Calculated properties

TiO₂(100) (P4₂/mnm)/SrMg₂As₂(0001) (P-3m1) junction by r2SCAN+rVV10 with HSE06 band edges -> valence-band edge of TiO₂ above that of SrMg₂As₂ -3.01 eV, conduction-band edge of TiO₂ above that of SrMg₂As₂ -1.49 eV
I4122 CdAs2(110) on Pmc21 ScAlN2(100) [wurtzite (11-20)] by r2SCAN+rVV10 with HSE06 band edges -> valence-band edge of CdAs₂ above that of ScAlN₂ 0.102 eV, conduction-band edge of CdAs₂ above that of ScAlN₂ -3.20 eV
XeF₃(010) (P2₁/c)/TaON(11-1) (P2₁/c) junction by r2SCAN+rVV10 with HSE06 band edges -> valence-band edge of XeF₃ above that of TaON -1.69 eV, conduction-band edge of XeF₃ above that of TaON -0.531 eV
SrCN₂(01-12) (R-3m)/Pb₂ZrTiO₆(100) (I4mm) [perovskite (110)] junction, fit 2 by r2SCAN+rVV10 with HSE06 band edges -> valence-band edge of SrCN₂ above that of Pb₂ZrTiO₆ 0.109 eV
ZnSnO₃(11-20) (R3c)/NiF₂(100) (P4₂/mnm) junction by r2SCAN+rVV10 with HSE06 band edges -> valence-band edge of ZnSnO₃ above that of NiF₂ -0.0190 eV, conduction-band edge of ZnSnO₃ above that of NiF₂ -2.86 eV
P-421m BaTe3(100) on P-3m1 Sm2O2S(0001) by r2SCAN+rVV10 with HSE06 band edges (remark: 4f levels left out) -> valence-band edge of BaTe₃ above that of Sm₂O₂S 0.487 eV, conduction-band edge of BaTe₃ above that of Sm₂O₂S -2.06 eV
Au₂O₃(110) (Fdd2)/CsPbBr₃(010) (Pnma) junction by r2SCAN+rVV10 with HSE06 band edges -> valence-band edge of Au₂O₃ above that of CsPbBr₃ -2.00 eV, conduction-band edge of Au₂O₃ above that of CsPbBr₃ -1.16 eV
Pm-3m SrTiO3(100) on P4/nmm Bi2OS2(001), fit 2 by r2SCAN+rVV10 with HSE06 band edges -> valence-band edge of SrTiO₃ above that of Bi₂OS₂ -1.59 eV, conduction-band edge of SrTiO₃ above that of Bi₂OS₂ 0.801 eV